| compound | symmetry | method | result |
|---|---|---|---|
| RbNi2S3 | R-3m | r²SCAN | per-atom electron population of the occupied Rb(4p) states 6.0; centre of gravity of the occupied Rb 4p states with respect to the top of the valence band -11.27 eV; per-atom electron population of the occupied Ni(3d) states 8.7; centre of gravity of the occupied Ni 3d states with respect to the top of the valence band -1.54 eV; per-atom electron population of the occupied S(3p) states 4.7; centre of gravity of the occupied S 3p states with respect to the top of the valence band -3.26 eV |
| Ca6Si6O17(OH)2 | P-1 | r²SCAN | per-atom electron population of the occupied H(1s) states 0.3; centre of gravity of the occupied H 1s states with respect to the top of the valence band -4.46 eV; per-atom electron population of the occupied Si(3p) states 0.9; centre of gravity of the occupied Si 3p states with respect to the top of the valence band -4.37 eV; per-atom electron population of the occupied O(2p) states 5.2; centre of gravity of the occupied O 2p states with respect to the top of the valence band -2.39 eV |
| Ba3Pd2Sn7 | Cmmm | r²SCAN | per-atom electron population of the occupied Sn(5p) states 2.9; normalized first moment of the occupied Sn 5p projected density of states about EF -2.21 eV |
| Pb2CdUO6 | P21/c | r²SCAN | per-atom electron population of the occupied Pb(6s) states 1.8; centre of gravity of the occupied Pb 6s states with respect to the top of the valence band -5.48 eV; per-atom electron population of the occupied Pb(6p) states 0.9; centre of gravity of the occupied Pb 6p states with respect to the top of the valence band -2.97 eV; per-atom electron population of the occupied Cd(4d) states 9.9; centre of gravity of the occupied Cd 4d states with respect to the top of the valence band -6.60 eV |